According to mBEEF, GaPd2Ba(10-10) surface [P6_3/mmc] (thickness t = 7.6 Å) has a theoretical band gap of 0.0 eV.
According to HSE, the (100) surface of SrScAs [I4/mmm] (4.4 Å film) has a theoretical band gap of 0.0 eV.